{"compound": "MgAl2O4", "space_group": "Cmcm", "system": "+1.5% uniaxial strain along [100]", "method": "PBEsol", "lowest optical phonon frequency at Γ (imaginary shown as negative) [1/cm]": 105.8, "ε∞ (isotropic average)": 3.349, "long-wavelength index of refraction (isotropic average)": 1.830, "measured": "unstrained MgAl2O4 (Fd-3m): electronic permittivity 2.96 (square of refractive index), refractive index 1.72 (mean index)"}
{"compound": "Ta2In", "space_group": "I4/mmm", "method": "HSE06", "lowest optical phonon frequency at Γ (imaginary shown as negative) [1/cm]": 145.4}
{"compound": "Ag4Zn2InGa", "space_group": "Cmmm, No. 65", "system": "under uniaxial strain of +0.75% in the [001] direction", "method": "PET-MAD-S 1.6 (machine-learned potential)", "lowest optical phonon frequency at Γ (imaginary shown as negative) [1/cm]": 33.80}
{"compound": "PtNi2Pb", "space_group": "I-4m2, No. 119", "method": "MACE-MPA-0 (machine-learned potential)", "lowest optical phonon frequency at Γ (imaginary shown as negative) [1/cm]": 86.89}
{"compound": "MgTi2C", "space_group": "R-3m, No. 166", "method": "PET-OMAD-S (machine-learned potential)", "lowest optical phonon frequency at Γ (imaginary shown as negative) [1/cm]": 129.6}
{"compound": "Sr2MgCrO6", "space_group": "I4/m, No. 87", "method": "r2SCAN", "lowest optical phonon frequency at Γ (imaginary shown as negative) [1/cm]": 18.04}
{"compound": "TiCuZnSn", "space_group": "Pmmm, No. 47", "method": "r2SCAN", "lowest optical phonon frequency at Γ (imaginary shown as negative) [1/cm]": 82.56}
{"compound": "Na2Se5", "space_group": "C2/m, No. 12", "method": "PBEsol", "lowest optical phonon frequency at Γ (imaginary shown as negative) [1/cm]": 35.46}
{"compound": "Ru2CoAl3", "space_group": "P4/mmm, No. 123", "method": "PET-OMat-S (machine-learned potential)", "lowest optical phonon frequency at Γ (imaginary shown as negative) [1/cm]": 127.5}
{"compound": "CaHgO2", "space_group": "P6_3/mmc, No. 194", "method": "LDA", "lowest optical phonon frequency at Γ (imaginary shown as negative) [1/cm]": -25.12}
{"compound": "Ba3In2Zn", "space_group": "P4/mmm", "method": "PET-OMAD-S (machine-learned potential)", "lowest optical phonon frequency at Γ (imaginary shown as negative) [1/cm]": 41.33}
{"compound": "lead(II) oxide", "space_group": "P4_2/mnm, No. 136", "method": "WC", "lowest optical phonon frequency at Γ (imaginary shown as negative) [1/cm]": -233.4}
{"compound": "Zr2SSe2Te", "space_group": "Cm, No. 8", "system": "uniaxial strain ∥ [010]: -1.5%, transverse dimensions constant", "method": "rVV10", "lowest optical phonon frequency at Γ (imaginary shown as negative) [1/cm]": 61.94}
{"compound": "Ge8SiC", "space_group": "Imm2", "system": "-2.4% biaxial strain in the (001) plane", "method": "r2SCAN", "lowest optical phonon frequency at Γ (imaginary shown as negative) [1/cm]": 64.40}
{"compound": "HfNbVN3", "space_group": "Cm", "method": "PET-OMAD-S (machine-learned potential)", "lowest optical phonon frequency at Γ (imaginary shown as negative) [1/cm]": 168.1}
{"compound": "CaRh3GaGe", "space_group": "P-6m2", "method": "HSE06", "lowest optical phonon frequency at Γ (imaginary shown as negative) [1/cm]": 60.86}
{"compound": "3R-Lu2CCl2", "method": "SevenNet-l3i5+D3(BJ) (machine-learned potential)", "lowest optical phonon frequency at Γ (imaginary shown as negative) [1/cm]": 76.74}
{"compound": "CoC2N2S2", "space_group": "C2/m, No. 12", "system": "under 1.5 GPa pressure", "method": "r²SCAN+rVV10", "lowest optical phonon frequency at Γ (imaginary shown as negative) [1/cm]": 152.2}
{"compound": "BaSr3Ni4Si4", "space_group": "I4mm, No. 107", "system": "under 4 GPa pressure", "method": "PBEsol", "lowest optical phonon frequency at Γ (imaginary shown as negative) [1/cm]": 87.51}
{"compound": "Cd4Zn3Te7", "space_group": "R3m, No. 160", "method": "PET-OMat-S (machine-learned potential)", "lowest optical phonon frequency at Γ (imaginary shown as negative) [1/cm]": 18.03, "orientation-averaged phonon thermal conductivity at 300 K [W/(m K)]": 3.377, "lattice thermal conductivity κ⊥ (normal to c) at 300 K [W/(m K)]": 3.482, "κL along the c axis at 300 K [W/(m K)]": 3.165, "isotopically pure lattice thermal conductivity κ_pure at 300 K, averaged over x, y and z [W/(m K)]": 3.425}
{"compound": "TaPt5", "space_group": "C2/m, No. 12", "method": "r2SCAN", "lowest optical phonon frequency at Γ (imaginary shown as negative) [1/cm]": 98.07}
{"compound": "Rb2Na2HgAs2", "space_group": "R-3m, No. 166", "system": "keeping the K2Na2HgAs2 lattice", "method": "PBEsol", "lowest optical phonon frequency at Γ (imaginary shown as negative) [1/cm]": 21.79}
{"compound": "L12 titanium trialuminide", "space_group": "Pm-3m, No. 221", "system": "shear strain of +3% between the [110] and [001] directions", "method": "EAM (force field)", "lowest optical phonon frequency at Γ (imaginary shown as negative) [1/cm]": 226.4}
{"compound": "magnesium orthogermanate", "space_group": "Fd-3m, No. 227", "method": "HSE06", "lowest optical phonon frequency at Γ (imaginary shown as negative) [1/cm]": 211.3}
{"compound": "In3GaAlN5", "space_group": "R3m, No. 160", "system": "(10-10) in-plane biaxial strain of -1.5%", "method": "r2SCAN", "lowest optical phonon frequency at Γ (imaginary shown as negative) [1/cm]": 55.39}
{"compound": "NaCuC2", "space_group": "P4/mmm, No. 123", "system": "uniaxial strain ∥ [100]: +1%, transverse dimensions constant", "method": "PBEsol", "lowest optical phonon frequency at Γ (imaginary shown as negative) [1/cm]": 92.89}
{"compound": "MoWSi4", "space_group": "Cmmm, No. 65", "system": "keeping the MoWGe4 lattice", "method": "PBEsol", "lowest optical phonon frequency at Γ (imaginary shown as negative) [1/cm]": 136.7}
{"compound": "h-boron nitride", "space_group": "P6_3/mmc, No. 194", "method": "r²SCAN+rVV10", "lowest optical phonon frequency at Γ (imaginary shown as negative) [1/cm]": 52.53, "orientation-averaged phonon thermal conductivity at 300 K [W/(m K)]": 223.4, "lattice thermal conductivity κ⊥ (normal to c) at 300 K [W/(m K)]": 332.1, "κL along the c axis at 300 K [W/(m K)]": 5.941, "isotopically pure lattice thermal conductivity κ_pure at 300 K, averaged over x, y and z [W/(m K)]": 278.0, "measured": "thermal conductivity 60 W/(m K) (hexagonal, ceramic), thermal conductivity 602 W/(m K) (h-BN, in the basal plane, 298 K, trilayer, uncertainty 247), thermal conductivity 2.9 W/(m K) (hexagonal (α-BN), along c)"}
{"compound": "Ti4IrAu", "space_group": "P4/mmm, No. 123", "method": "HSE06", "lowest optical phonon frequency at Γ (imaginary shown as negative) [1/cm]": 74.66}
{"compound": "LiLuC2O6", "space_group": "R-3, No. 148", "system": "under uniaxial strain of +0.8% in the [0001] direction", "method": "r²SCAN+D4", "lowest optical phonon frequency at Γ (imaginary shown as negative) [1/cm]": 100.9, "ε∞ (isotropic average)": 2.885, "long-wavelength index of refraction (isotropic average)": 1.698, "optical birefringence (extraordinary minus ordinary)": -0.213}
{"compound": "K4AuHCl2", "space_group": "P2/m, No. 10", "method": "MACE-MPA-0 (machine-learned potential)", "lowest optical phonon frequency at Γ (imaginary shown as negative) [1/cm]": 39.25}
{"compound": "Zr2Co2NiIr", "space_group": "C2/m, No. 12", "method": "SevenNet-0 (machine-learned potential)", "lowest optical phonon frequency at Γ (imaginary shown as negative) [1/cm]": 69.46}